1. In7P3AsSb3 (Cm), neutral P-on-In antisite (site 6 of 7), 42-atom cell: TM calculated HOMO-LUMO energy gap ΔE_HL 0.000 eV
2. FeCaBa₂O₆ (Fm3̄m, No. 225), (110) face, 11.5 Å slab: DFT (LDA) magnetic moment per atom 0.39 μ_B/atom
3. Al₃Ru₆NbTi₂ (P3̄m1, No. 164): DFT-PBEsol C33 374.2 GPa, C44 101.7 GPa, Poisson's ratio (Voigt–Reuss–Hill average) 0.308, polycrystalline longitudinal sound velocity 6.535 km/s, transverse acoustic velocity v_T in polycrystalline form 3.440 km/s, Θ_D (elastic) 476.3 K
4. In₃Si₃PTe₈ (P1, No. 1), middle pair: r2SCAN+D3(BJ)-ATM (remark: doubtful: it includes the strain energy of another functional's geometry) defect pairing energy (negative when pairing is favourable) 0.086 eV
5. NiLaSiN (P4/nmm, No. 129), neutral lanthanum-site vacancy, relative to the pure elements, supercell of 32 atoms: DFT-PBEsol (remark: doubtful) defect formation energy 4.93 eV
6. L12 TaCo3 (Pm-3m), Ga substituting for Ta, 1 in 8: r2SCAN+SOC ΔE_sub 1.14 eV
7. Hf4Zr3C3N4 (Cm): DFT-r2SCAN N(E) within ~0.4 eV of E_F 0.234 states/eV per atom
8. LaO₂ (Immm, No. 71), titanium-on-lanthanum substitution, 1 in every 10 substituted: DFT-PBEsol a 3.657 Å, b 4.305 Å, lattice parameter c 11.96 Å, mean dopant-site bond length (CN = 8) 2.300 Å, relative change in volume per atom -2.553 %
9. HfSTe (P2/m, No. 10): HSE06+D3(BJ) (remark: doubtful: it includes the strain energy of another functional's geometry) heat of formation -1.40 eV atom⁻¹
10. Y₈CSe₃S₄ (R3̄m, No. 166), lutetium-on-yttrium substitution (next to 3 S and 3 Se), 1 in every 16 substituted: DFT-r2SCAN ΔE_sub 0.38 eV
11. Zn₆Au₃Ca₂ (P31m, No. 157), neutral calcium-on-zinc antisite (8-fold site), relative to the pure elements, supercell of 33 atoms: DFT-PBEsol (remark: doubtful) defect formation energy 0.68 eV
12. Al₅PtRh₄ (P4/mmm, No. 123), (110) face, 8.3 Å slab: DFT-r2SCAN ⟨d_NN⟩ 2.541 Å, separation of the film's two opposite outermost atomic planes 6.554 Å, smallest interatomic separation 2.457 Å
13. AgMnSe2 (P-3m1): r2SCAN+rVV10 magnetic moment per atom 1.00 μ_B/atom
14. SnCdCu₂Te₄ (Fmm2, No. 42): PET-MAD-S 1.6+D3(BJ) (machine-learned potential) volume 29.7 Å³ per atom
15. Zn12In (I4/mmm), Ga substituting for Zn (site 3 of 3), 8.33% Ga: MVS N(E) within ~0.4 eV of E_F 0.307 states/eV per atom
16. VRh2Ga (I4/mmm): r2SCAN+D3(BJ)-ATM N(E) within ~0.2 eV of E_F 0.622 states/eV per atom, Fermi velocity averaged over the Fermi surface 3.398 10⁵ m/s, spin polarisation of the electronic states near the Fermi level 46.38 %, highest spin magnetic moment among all atomic sites 0.856 Bohr magnetons
17. AuSrP (P6̄m2, No. 187), (112̄0) face, 4.3 Å slab: DFT (LDA) ionization energy 3.19 eV
18. Zr6CI12 (R-3), Te substituting for I (3-fold site), 1 in 24: DFT (LDA) (remark: doubtful: it includes the strain energy of another functional's geometry) ΔE_sub 0.69 eV
19. Cu₉Ag (P4/mmm, No. 123), (101) face, 5.1 Å slab: DFT-HSE06 calculated bandgap energy 0.00 eV
20. RbICl₆ (C2/m, No. 12), fluorine-on-chlorine substitution (site 1 of 2), 1 in every 24 substituted: DFT-r2SCAN (remark: doubtful: the cells may differ in a second way, such as a distortion that only some of them made, so their differences needn't come from the stated change) calculated largest E_g near the Fermi energy 2.204 eV, calculated HOMO-LUMO energy gap ΔE_HL 2.204 eV
21. CuHgSI (Pna21), (010) surface, 12.5 Å film: r2SCAN+SOC (remark: doubtful: it includes the strain energy of another functional's geometry) γ_surf 0.26 J/m²
22. Cu₂Ba₃O₅, (010)-oriented film, ca. 8 Å thick, in the ordered crystal's own setting, outermost Ba sites occupied by Ca: HSEsol magnetic moment per atom 0.10 μ_B/atom
23. PdTeSe (P2₁/m, No. 11): DFT-r2SCAN volume 22.7 Å³ per atom
24. NiPd₂Sc₃ (P4/mmm, No. 123), neutral oxygen interstitial, relative to the pure elements, supercell of 24 atoms: r2SCAN+rVV10 defect formation energy -3.35 eV
25. Ca4RhPd3 (P4/mmm), neutral Pd vacancy (site 2 of 3), 32-atom cell: DFT-r2SCAN N(E) within ~0.4 eV of E_F 0.372 states/eV per atom
26. Ga3AlN3As (Pm), Hg substituting for Ga (site 4 of 6), 1 in 12: DFT-HSE06 (remark: doubtful) ΔE_sub 1.46 eV
27. hexagonal HfB₂, iron-on-hafnium substitution, 1 in every 8 substituted: DFT-r2SCAN spin polarisation of the electronic states near the Fermi level -4.84 %
28. SrPb2O2Cl2 (C2/m), sheet, 1 layer: DFT-r2SCAN calculated minimum direct energy gap 3.580 eV
29. AgBa₂O₃ (Immm, No. 71), chlorine-on-oxygen substitution (next to 2 Ag), 1 in every 15 substituted: r2SCAN+D3(BJ) (remark: doubtful: it includes the strain energy of another functional's geometry) ΔE_sub 1.28 eV
30. NiPtCo₂ (I4/mmm, No. 139), (100) face, 5.4 Å slab: DFT-PBEsol work function 5.04 eV
31. InFeSc₂ (P4/mmm, No. 123): DFT-HSE06 N(E) within ~0.2 eV of E_F 0.243 states/eV per atom, Fermi velocity averaged over the Fermi surface 7.621 10⁵ m/s
32. NbAu2 (P6/mmm), In substituting for Nb, 1 in 9: DFT-HSE06 N(E) within ~0.4 eV of E_F 0.342 states/eV per atom